{"formula": "Bi3AsSe3Te3", "sg": "R3m, #160", "xc": "r2SCAN+rVV10", "volume [Å³/atom]": 30.2}
{"formula": "hcp Ru", "experiment": "bulk modulus 320.8 GPa (hcp)", "xc": "GGA-PBEsol", "bulk modulus [GPa]": 351}